Simulation summary

Within HSE06 hybrid DFT, a (10-10)-oriented Re1 Si1 Ta1 surface (P-62m) (17.8 Å thick film) (remark: doubtful: it includes the strain energy of another functional's geometry) is found to have a specific surface energy of 2.65 J/m^2.
a (11-20)-oriented In6 Mg1 Sn2 surface (P-3m1) (7.8 Å thick film) was studied in DFT (PBEsol), where its specific surface energy equals 0.42 J/m^2.